R<sub>h</sub>^h-stacked bilayer MoS<sub>2</sub> (AbA AbA), biaxially strained by -1%, stacking written from the bottom layer up, anion sites capitalized
functional: rev-vdW-DF2
remark: not checked against measurements; sensitive to the choice of valence shells
energy relative to AbA BcB stacking: 68.67 meV per unit cell
d<sub>int</sub> (distance between the layers' facing atomic planes): 3.634 Å